Computed values

Compound  Symmetry  Theory  Mean density of states in a window of roughly ±0.2 eV centred on EF [states/eV per atom]
ordered Ba0.5Sr0.5IrO3  P3m1  mBEEF  0.498
D019 V3Sn  -  vdW-DF3-opt2  1.345